formula & space group & lab value & theory & shear modulus [GPa] & modulus of elasticity [GPa] \\
\hline
RbGaSe3 & P21/c & - & r²SCAN+rVV10 & 5 & 14 \\
Cu$_{17}$Ag$_{23}$ & No. 1 & - & r2SCAN meta-GGA & 28 & 77 \\
Ba3Ta4O12 & P4/mmm & - & r2SCAN meta-GGA & 111 & 281 \\
Y$_{16}$Bi$_{15}$VO$_{48}$ & No. 1 & - & r2SCAN meta-GGA & 35 & 85 \\
RuIr$_8$As$_{23}$ & No. 6 & - & r2SCAN meta-GGA & 88 & 219 \\
InAsSe & P3m1 & - & r2SCAN meta-GGA & 13 & 32 \\
dolomite calcium magnesium dicarbonate & - & shear modulus 45 GPa (dolomite, isotropic polycrystal average), Young's modulus 116.6 GPa (dolomite) & r²SCAN+U & 48 & 123 \\
ZrSb & P63/mmc & - & r2SCAN meta-GGA & 49 & 126 \\